Simulation summary

When a PdSbSr(11$\bar{2}$0) slab (space group P6$_{3}$/mmc) (d$_{slab}$ = 11.2 Å) is calculated with HISS (remark: doubtful: it includes the strain energy of another functional's geometry), the surface energy σ is 0.95 J m-2.
We ran r²SCAN+SOC on a Hf$_{2}$MoSi$_{2}$Ta(100) slab (space group Pmn2$_{1}$) (d$_{slab}$ = 3.5 Å) (remark: doubtful: it includes the strain energy of another functional's geometry) and found that its surface energy σ is 2.64 J m-2.
When an AgAuSn(110) slab (space group F$\bar{4}$3m) (d$_{slab}$ = 13.6 Å) is calculated with PBEsol, the surface energy σ is 0.81 J m-2.
When a BiCl$_{6}$Li$_{2}$Rb(11$\bar{2}$0) slab (space group R$\bar{3}$) (d$_{slab}$ = 9.9 Å) is calculated with LDA (remark: doubtful: it includes the strain energy of another functional's geometry), the surface energy σ is 0.25 J m-2.
We ran EAM (force field) on a Co$_{4}$CuNi$_{8}$(100) slab (space group C2/m) (d$_{slab}$ = 7.7 Å) and found that its surface energy σ is 2.22 J m-2.
When the (010) surface of Hf2ZrTiN4 (space group C2/m) (6.3 Å film) is calculated with MACE-MPA-0 (machine-learned potential), the surface energy σ is 2.44 J m-2.
We ran r²SCAN+SOC on a BiIn(11$\bar{2}$0) slab (space group P$\bar{6}$m2) (d$_{slab}$ = 8.6 Å) and found that its surface energy σ is 0.22 J m-2.
When a Si$_{3}$Ti$_{2}$V(010) slab (space group Amm2) (d$_{slab}$ = 9.3 Å) is calculated with r2SCAN, the surface energy σ is 2.19 J m-2.
We ran r2SCAN on a NiPtSb$_{4}$(110) slab (space group P2/m) (d$_{slab}$ = 6.3 Å) and found that its surface energy σ is 0.67 J m-2.
When a SiTi(100) slab (space group Cmmm) (d$_{slab}$ = 9.0 Å) is calculated with r2SCAN, the surface energy σ is 1.64 J m-2.
When an Al$_{3}$Co$_{2}$Pd(110) slab (space group P4/mmm) (d$_{slab}$ = 7.9 Å) is calculated with GAM (remark: doubtful: it includes the strain energy of another functional's geometry), the surface energy σ is 2.31 J m-2.
When an In$_{2}$MgRh$_{3}$(10$\bar{1}$0) slab (space group P$\bar{3}$m1) (d$_{slab}$ = 3.9 Å) is calculated with MACE-MPA-0 (machine-learned potential), the surface energy σ is 1.54 J m-2.
When an AgIn$_{5}$(110) slab (space group P4/mmm) (d$_{slab}$ = 9.2 Å) is calculated with LDA (remark: doubtful: it includes the strain energy of another functional's geometry), the surface energy σ is 0.64 J m-2.
We ran r2SCAN on an Au$_{2}$BaInSn(100) slab (space group I$\bar{4}$m2) (d$_{slab}$ = 6.9 Å) and found that its surface energy σ is 0.71 J m-2.
We ran r²SCAN+SOC on a CuPY(110) slab (space group I4$_{1}$md) (d$_{slab}$ = 4.1 Å) and found that its surface energy σ is 1.42 J m-2.
We ran rev-vdW-DF2 on the (110) surface of Mg3Pd2In (space group P4/mmm) (6.6 Å film) (remark: doubtful: it includes the strain energy of another functional's geometry) and found that its surface energy σ is 1.00 J m-2.
When the (0001) surface of NbMo3 (space group R-3m) (5.5 Å film) is calculated with PET-MAD-S 1.6 (machine-learned potential), the surface energy σ is 3.04 J m-2.
When the (10-10) surface of La2PdAl6 (space group P-3m1) (15.7 Å film) is calculated with HSE06 (remark: doubtful: it includes the strain energy of another functional's geometry), the surface energy σ is 0.99 J m-2.
We ran PBEsol on a PdTiZr(100) slab (space group I4mm) (d$_{slab}$ = 7.9 Å) and found that its surface energy σ is 2.15 J m-2.
We ran TM on the (111) surface of L12 Pt3In (space group Pm-3m) (11.5 Å film) (remark: doubtful: it includes the strain energy of another functional's geometry) and found that its surface energy σ is 1.79 J m-2.
When a MoTaW$_{2}$(010) slab (space group Imm2) (d$_{slab}$ = 9.0 Å) is calculated with r2SCAN, the surface energy σ is 3.20 J m-2.
When a Rh$_{4}$Sc$_{4}$Y$_{5}$(101) slab (space group I4/m) (d$_{slab}$ = 7.8 Å) is calculated with HSE06 (remark: doubtful: it includes the strain energy of another functional's geometry), the surface energy σ is 1.01 J m-2.
When an Ir$_{2}$RuW$_{3}$(101) slab (space group P4/mmm) (d$_{slab}$ = 10.7 Å) is calculated with SevenNet-l3i5 (machine-learned potential), the surface energy σ is 2.47 J m-2.
We ran HSE06 on the (100) surface of SrSnS2F (space group P4/nmm) (3.9 Å film) (remark: doubtful: it includes the strain energy of another functional's geometry) and found that its surface energy σ is 0.42 J m-2.
We ran r2SCAN on a CuNi$_{2}$Ti(100) slab (space group Pmmn) (d$_{slab}$ = 6.3 Å) and found that its surface energy σ is 2.06 J m-2.
We ran PBEsol on an Ag$_{2}$BaY(110) slab (space group P4/mmm) (d$_{slab}$ = 10.6 Å) and found that its surface energy σ is 0.71 J m-2.
When Ni (Fm-3m) is measured, the mean surface energy is 1.86 J/m² (in ultra high vacuum or helium). When a fcc Ni(111) slab (d$_{slab}$ = 8.0 Å) is calculated with CHGNet 0.3.0 (machine-learned potential), the surface energy σ is 1.72 J m-2.
When the (100) surface of Mg5Zn4 (space group I4/mmm) (8.7 Å film) is calculated with HSE06 (remark: doubtful: it includes the strain energy of another functional's geometry), the surface energy σ is 0.75 J m-2.
When an AlFe$_{4}$Si$_{2}$V(11$\bar{2}$0) slab (space group R$\bar{3}$m) (d$_{slab}$ = 7.8 Å) is calculated with PET-OMat-S (machine-learned potential), the surface energy σ is 2.33 J m-2.
When an AuCu$_{5}$Sn$_{6}$(11$\bar{2}$0) slab (space group P$\bar{3}$1m) (d$_{slab}$ = 7.2 Å) is calculated with PBEsol, the surface energy σ is 0.94 J m-2.
We ran HSE06 on an Al$_{3}$Sc$_{3}$Si$_{2}$Zn(10$\bar{1}$0) slab (space group P$\bar{6}$2m) (d$_{slab}$ = 11.6 Å) (remark: doubtful: it includes the strain energy of another functional's geometry) and found that its surface energy σ is 1.32 J m-2.
We ran HSEsol on a C$_{2}$Hf$_{2}$N$_{3}$Zr$_{3}$(110) slab (space group I4/mmm) (d$_{slab}$ = 9.2 Å) (remark: doubtful: it includes the strain energy of another functional's geometry) and found that its surface energy σ is 1.76 J m-2.